Simulation summary

Formula	Symmetry	Case	Theory	Remark	Result
sapphire (Al₂O₃)	-	aluminum-site chromium (CrAl), charge +2, spin 1/2, about C1 symmetry, nucleus: O with 1 Cr at 1.68 Å and 3 Al at 1.99 to 2.23 Å, 1.68 Å from the atom with the most spin	r2SCAN on HSE06 geometries	-	integrated spin magnetization in the atom's Voronoi volume -0.091 electrons
O vacancy with added 2 H near the interface of SiO2 on the polar faces of 4H-SiC (model 3)	-	0.8 Å deep in amorphous SiO₂ measured from interface 1, SiO₂ on the (0001) Si face of 4H-SiC	hybrid DFT (HSE06)	one site in one model	total spin magnetic moment (q = +2) 0.00 Bohr magnetons
NbSi₂	P6₂22, #180	unsupported (0001) film with a thickness of 1.32 nm, made, 6-layer slab at 300 K, current in the [10-10] direction	PBEsol + non-self-consistent spin-orbit coupling on rescaled r2SCAN geometries	not checked against measurements	conductance per unit width in the ballistic limit (Fermi energy shifted by -0.2 eV) 7.64 G₀/nm; conductance per unit width in the ballistic limit (Fermi energy shifted by -0.1 eV) 8.07 G₀/nm; conductance per unit width in the ballistic limit (Fermi energy shifted by +0.1 eV) 7.47 G₀/nm; conductance per unit width in the ballistic limit (Fermi energy shifted by +0.2 eV) 7.63 G₀/nm
reaction Al(EtCp)I* → AlI* + (EtCp)* on Al/Ir-terminated IrAl(110)	-	-	harmonic transition-state theory on rev-vdW-DF2	this method missed its lab check on barriers; an adsorbate's ring lies on the surface, and has nearly left its metal	log10 k_fwd (s⁻¹) at 200 °C 10.4; log10 k_fwd (s⁻¹) at 300 °C 10.9; log10 k_fwd (s⁻¹) at 400 °C 11.3
polar Pca2₁ phase of HfO₂ with 3.12 cat.% Ca and 3.12 cat.% W	-	no applied stress, random alloy modelled by one Hf₃₀CaWO₆₄ SQS, single-domain, axis convention: 1 the longest axis, 3 parallel to P on the fluorite-referenced branch	DFT (r2SCAN)	not checked against measurements	piezoelectric coefficient d33 -1.6 pm/V; piezoelectric coefficient d31 -5.6 pm/V; piezoelectric coefficient d32 -1.6 pm/V; piezoelectric coefficient d15 -4.1 pm/V; piezoelectric coefficient d24 6.8 pm/V; d33,f of a substrate-clamped film along the c axis -3.50 pm/V
Al atom dissolved interstitially in amorphous GeS₂	-	charge: 0, configurational average over supercells	DFT (r2SCAN)	a learned potential made the glass; charge or spin leaves the guest in some cells	Bader charge on the aluminum (Al) atom at the migration transition state 2.03 e; net spin moment at the transition state of migration 1 Bohr magnetons; nearest-neighbor distance of Al at the transition state of migration 2.20 angstrom; host strain energy at the saddle point of the hop 3.96 eV
argutite (GeO₂)	-	nitrogen-vacancy pair (NO–VO), charge +1, nearly C2v symmetry	DFT (r2SCAN)	-	average N–Ge bond length over 2 bonds to the defect N 1.791 angstrom; total spin magnetic moment 0 Bohr magnetons
the reaction Ni(dmap)2* → Ni(CH3N(CH3)CHCH(CH3)O)(dmap)* + H* on Ni/Si-terminated NiSi(111) precovered with 3.9 I per nm²	-	1.54 nm² cell, dmap: 1-dimethylamino-2-propoxide	harmonic transition-state theory on RPBE//rev-vdW-DF2	the barrier may be far too high, as the path may not begin at the reactant's lowest pose; the layer rearranges into a higher form than its reference, and a lower one may exist; may be too fast, as any rise to the separated fragments isn't counted	log10 k_fwd (s⁻¹) at 200 °C -17.5; log10 k_fwd (s⁻¹) at 300 °C -12.3; log10 k_fwd (s⁻¹) at 400 °C -8.7
amorphous 5:1:6 indium-gallium-zinc oxide	-	O atom (bonded to 3 In and 1 Zn; 2.89 Å from the defect) at interstitial H (charge +1; as a hydroxyl; nearest metals In at 2.6 Å, Zn at 2.7 Å, In at 2.8 Å, In at 2.8 Å and Ga at 2.9 Å)	DFT (r2SCAN)	not checked against measurements; a learned potential made the glass; without the cell's charged background, about 0.2 eV higher per unit of positive charge; with the core hole its sign may differ	O 1s binding energy shift in the initial-state approximation, relative to the O mean in the pristine film 0.10 eV; change in the atom's initial-state O 1s binding energy on introducing the defect 0.02 eV
α-quartz SiO2	P3221	Hf on Si's site next to S on O's site, charge -1, spin 1/2, about C1 symmetry, nucleus: S with 1 Si at 2.06 Å and 1 Hf at 2.42 Å, part of the defect, 2.42 Å from the atom with the most spin	PBEsol on HSE06 geometries	this charge is never the stable one	³³S quadrupolar coupling constant C_Q -14.3 MHz; integrated spin magnetization in the atom's Voronoi volume 0.116 electrons
AuAl₂	Fm-3m, #225	vacancy-assisted tantalum migration, replacing aluminum, with an aluminum-site vacancy as its partner	PBEsol on r2SCAN geometries	the same calculation in r2SCAN missed its lab check	activation energy of diffusion at a fixed vacancy concentration 1.10 eV
gaseous ZrF2(NMe2)	-	name: (dimethylamido)difluorozirconium	binary-encounter-Bethe (BEB) theory on G0W0 levels//ωB97X-D3(BJ)	not checked against measurements	total electron-impact ionization cross section at 8 eV 0.208 Å²; total electron-impact ionization cross section at 10 eV 0.667 Å²; total electron-impact ionization cross section at 12 eV 1.26 Å²; total electron-impact ionization cross section at 15 eV 2.38 Å²; total electron-impact ionization cross section at 20 eV 5.45 Å²; total electron-impact ionization cross section at 30 eV 9.99 Å²
amorphous HfO₂ with 6.7 F atoms/nm²	-	C atom (bonded to 2 H and 2 C; one of 2 alike) of intact adsorbed Ru(EtCp)2, surface concentration Γ = 0.84 nm⁻²	r2SCAN+rVV10	one small patch, and a learned potential made the glass; the surface is metastable, as it has a lower form	C-H bond distance 1.10 angstrom; C-C bond length (min) 1.49 angstrom; upper end of the C–C bond-length range 1.52 angstrom; vertical position with respect to the top non-H surface atom prior to adsorption -0.2 angstrom
Si dangling bond (backed by one Ge, one O and one Si) with added Cl near the interface of SiO2 on Si0.5Ge0.5(001) strained to Si	-	at a depth of 0.7 Å in the Si₀.₅Ge₀.₅ from interface 2	DFT (r2SCAN)	one site in one model; the site was built around H, so may be tight; a lower structure may be missing; not checked against measurements	ΔE(passivation) with Cl₂ molecules as the source or sink of atoms, for ε_F at midgap in Si₀.₅Ge₀.₅ (negative values exothermic) -1.54 eV; passivation reaction energy (negative if exothermic) from HCl, releasing 1/2 H₂, Fermi level at mid-gap of Si₀.₅Ge₀.₅ -0.57 eV
Rh(EtCp)(chd) adsorbed on Rh(211) precovered with 7.9 O per nm²	-	1.78 nm² cell, chd: 1,3-cyclohexadiene	optB88-vdW//rev-vdW-DF2	the same calculation in rev-vdW-DF2 missed its lab check on clean surfaces; the layer rearranges into a higher form than its reference, and a lower one may exist; an adsorbate's ring lies on the surface, and has nearly left its metal	ΔE_ads (negative for stable adsorption) -1.46 eV; shift in adsorption energy vs. the clean surface (positive if weaker) 2.11 eV
rock salt GaN with Mg on 12.5% of the cation sites and W on 4.17% of the cation sites	-	stress-free, one quasi-random Ga40Mg6W2N48 cell	r2SCAN+rVV10	-	volume/cation 19.04 Å^3
an O vacancy with added F near the interface of amorphous La2O3 on amorphous SiO2	-	0.3 Å into the amorphous SiO2 from interface 1	HISS	one site in one model; a metastable level in HSE06; the glass itself may hold the carrier; the same calculation in HSE06 missed its lab check	thermodynamic charge-state transition energy (+1/0) measured from the valence band top of amorphous La₂O₃ 5.10 eV
bare zinc-blende ZnS(110)	-	C atom (bonded to 3 H and O) of intact adsorbed MeOH, surface concentration Γ = 0.82 nm⁻²	r2SCAN on r2SCAN+rVV10 geometries	-	Q_Bader of C (ground state) 0.52 e; final-state Bader charge of C, including the core-hole charge -0.59 e; change in adsorbate Bader electron population from the ground state to the core-hole state (overestimates electron transfer) 0.15
P diffusion along the Σ11 (113)[1-10] symmetric tilt grain boundary in fcc Ir	-	-	DFT (PBEsol)	the same calculation in r2SCAN missed its lab check	P–V pair migration energy along [1-10] (Ir sites) 1.87 eV; P–V pair migration energy along [33-2] (Ir sites) 2.18 eV; P interstitial/interstitialcy migration energy, [1-10] direction 2.42 eV; P interstitial/interstitialcy migration energy, [33-2] direction 3.15 eV
reaction Ru(dmpd)2* → Ru(dmpd)* + dmpd* on Ru(0001) precovered with 7.5 O per nm²	-	1.59 nm² cell, dmpd: 2,4-dimethylpentadienyl	harmonic transition-state theory on optB88-vdW//rev-vdW-DF2	the same calculation in rev-vdW-DF2 missed its lab check on clean surfaces' barriers; the barrier may be far too high, as the path may not begin at the reactant's lowest pose; DFT didn't follow the whole path; the saddle is mainly another motion than the bond's breaking; may be too fast, as any rise to the separated fragments isn't counted	log10 k_fwd (s⁻¹) at 200 °C 4.3; log10 k_fwd (s⁻¹) at 300 °C 5.9; log10 k_fwd (s⁻¹) at 400 °C 7.0
amorphous 1:4:1 indium-gallium-zinc oxide	-	O atom (neighbours Ga at 1.79 Å (which has 3 O), Zn at 1.92 Å (4 O), In at 2.22 Å (6 O); 2.28 Å from the defect) at an O vacancy holding one H (charge +1; as H on metal; the missing O was bonded to 1 In, 1 Ga and 1 Zn; nearest metals Ga at 1.9 Å, In at 2.1 Å, Zn at 2.2 Å, Ga at 3.5 Å and Zn at 3.6 Å)	LAK ΔSCF on r2SCAN geometries	not checked against measurements; a learned potential made the glass; without the cell's charged background, about 0.2 eV higher per unit of positive charge	ΔE_B(O 1s) with respect to the pristine-film O average -0.55 eV
Si	-	gold-nitrogen pair (AuSi–NSi), spin state with total moment 1 μB for defect charge +1 and 2 μB for defect charge 0	DFT (r2SCAN)	the spin is unsure; this method missed its lab check	(+1/0) defect level above the top of the valence band 0.05 eV; (+1/0) defect level below the bottom of the conduction band 0.72 eV
gaseous Cr(C6H6)	-	name: (benzene)chromium	binary-encounter-Bethe (BEB) theory on G0W0 levels//ωB97X-D3(BJ)	not checked against measurements	total electron-impact ionization cross section at 8 eV 1.64 Å²; total electron-impact ionization cross section at 10 eV 2.93 Å²; total electron-impact ionization cross section at 12 eV 4.38 Å²; total electron-impact ionization cross section at 15 eV 6.56 Å²; total electron-impact ionization cross section at 20 eV 10.3 Å²; total electron-impact ionization cross section at 30 eV 15.6 Å²
SiBr3 adsorbed on Sc/Si-terminated ScSi(010) (axes c < a < b)	-	-	r2SCAN+rVV10//rev-vdW-DF2	the same calculation in rev-vdW-DF2 missed its lab check	E_form (ref. HBr(g), SiH₄(g), H₂(g)) -5.00 eV